Simulation summary

Crystal, Space group, Case, Method, Remark, Hole eff. mass (directional harmonic avg.) [m0]
tetragonal LaYAl2O6, "I-42m, No. 121", ε_biax = +1.6% in the (001) plane, PBEsol, doubtful, 2.304